1. cubic yttrium oxide (space group Ia-3, No. 206), F(O)–N(O) pair, charge -1, spin 1/2, about C1 symmetry, nucleus: O with 4 Y at 2.21 to 2.30 Å, 4.56 Å from the atom with the most spin: DD-PBE0 on HSE06 geometries (remark: this charge is never the stable one) ¹⁷O Fermi contact term -16.2 MHz, electron–nuclear dipolar coupling constant T for ¹⁷O (A∥ = A_iso + 2T) -3.61 MHz, atomic spin population (Voronoi partitioning) 0.069 electrons
2. reaction CoCp2* → Co(Cp)* + (Cp)* on Co/Si-terminated CoSi(100) precovered with 10.2 H per nm², cell cross-section 1.56 nm^2: RPBE//rev-vdW-DF2 (remark: includes a transfer of charge that depends on the cell, and is probably overstated; a lower path may have been missed; DFT didn't follow the whole path) transition-state energy relative to the adsorbed reactant 1.71 eV
3. gaseous Ni(C2Me2)(CO)2, name: (2-butyne)dicarbonylnickel: G0W0@ωB97X-D3(BJ)//ωB97X-D3(BJ) (remark: not checked against measurements) vertical ionization energy from occupied level 19 (counted from the HOMO, degenerate levels as one) 25.0 eV, vertical ionization energy from occupied level 20 (counted from the HOMO, degenerate levels as one) 34.8 eV
4. gaseous Pd(NH2)(acac), name: (acetylacetonato)(amido)palladium: ωB97X-D3(BJ) zero-point vibrational energy (ZPVE) 3.801 eV
5. α-quartz SiO2(10-10) with 7.6 vicinal silanols per nm², etch step (*O)Si(OH)3 + H2O(g) + H2O(g) → *OH + H2O(g) + Si(OH)4(g) (H2O breaking the last Si-O back bond, with a second H2O as the proton's relay; once the site has reacted with 2 H2O), supercell cross-section 1.31 nm²: HSE06-D3(BJ)//r2SCAN+rVV10 with a ωB97M-V cluster correction (remark: not checked against measurements) combined adsorption energy E_ads of both molecules in the pre-reaction complex (negative if favourable) -1.29 eV
6. ScAl (space group Pm-3m, No. 221), Sn impurity, Δμi ≤ 0 and vacancy E_f ≥ 0 as the only bounds on the rich limits, no limits from other compounds: PBEsol on r2SCAN geometries (remark: the same calculation in r2SCAN missed its lab check; this route is in doubt) Sc-rich equilibrium activation enthalpy of diffusion via V_Al, with its most stable site as the zero of energy 2.96 eV, activation energy for Al-vacancy-mediated diffusion at equilibrium under Al-rich conditions, referenced to the most stable site 3.89 eV
7. H loss from SiH3N(CH3)2* to give SiH2N(CH3)2* and H* on the Si-terminated (112) facet of tetragonal-phase WSi2 already carrying 14.5 F adatoms per nm², cell cross-section 1.24 nm^2: harmonic transition-state theory on optB88-vdW//rev-vdW-DF2 (remark: the same calculation in rev-vdW-DF2 missed its lab check on clean surfaces' barriers; the surface itself rearranges; the layer rearranges into a higher form than its reference, and a lower one may exist; the layer has a lower arrangement that the search missed; may include a further rebuilding of the surface; may be too fast, as any rise to the separated fragments isn't counted) log10 k_fwd (s⁻¹) at 200 °C 1.6, log10 k_fwd (s⁻¹) at 300 °C 3.6, log10 k_fwd (s⁻¹) at 400 °C 5.0
8. Y_Al point defect close to the interface of amorphous Al2O3 on amorphous InGaZnO4, 0.5 Å from interface 2 in a-InGaZnO4, coordinated by 4 O: HSE06 hybrid DFT (remark: one site in one model; shallow levels aren't counted; includes a wider rearrangement of the stack) charge state stable throughout the band gap of amorphous InGaZnO4 0.00 e